DFT results

When HF2⁻-mediated Si–O bond scission in the SiO2 model cluster Si(OH)2F-OSi(OH)3 in water (with 1 more explicit water and 1 M etchant, adduct-forming associative path) is calculated with r2SCAN-D4/SMD//B3LYP-D4 (remark: this method missed its lab check; the change with temperature is unreliable; with so few waters the barrier may be far off), the log10 of the Eyring rate per bond in s⁻¹ (80 °C, 1 mol/L of etchant) is 7.2.
We ran LC-ωPBE-D3(BJ)/SMD//B3LYP-D4 on the splitting of the silicon–hydrogen bond of SiH(SiH3)2–H (a cluster mimicking silicon) by HF dissolved in water (direct path (no adduct), 1 extra explicit water, 1 M etchant) (remark: this method missed its lab check; the change with temperature is unreliable) and found that its log10 of the Eyring rate per bond in s⁻¹ (80 °C, 1 mol/L of etchant) is -11.0.